MnAlB (manganese aluminum boride) in Cmcm by DFT-r2SCAN -> maximum atomic magnetic moment μ_max 2.38 Bohr magnetons, saturation magnetization 0.00 T, magnitude of the spin polarisation of the Fermi-level density of states 0.00 %, min(E_non-FM) − EFM -98 meV per magnetic atom